Calculated properties

Calculations on FeCoGa2 in P4/mmm with r²SCAN yield a formation energy of -0.10 eV per atom. Calculations on MoSi in P4/nmm with r²SCAN yield a formation energy of -0.37 eV per atom. Calculations on KSeBr3 in P21/m with r²SCAN+rVV10 yield a formation energy of -0.84 eV per atom. With r²SCAN, we obtain for Y4Ir13Si9 in Pmmn a formation energy of -1.07 eV per atom.